{"formula": "Lu2V2O7", "sg": "P-1", "xc": "r²SCAN+U", "volumetric mass density [g/cm³]": 6.10, "formation energy with respect to competing phases [meV/atom]": 58}